one-shot HSE06 on r²SCAN+rVV10 orbitals and geometries predicts that a free-standing (01-11) film of 6 cation layers cut from hexagonal (P-3m1) La2O3 (planes indexed in a 3.9 × 3.9 × 6.1 Å lattice, (2×1) surface mesh, loading of 1 H2O/55 Å² on each face) (remark: not checked against measurements) has an energy relative to the bulk hexagonal (P-3m1) phase and free H2O at 0 K of 60.1 meV per cation.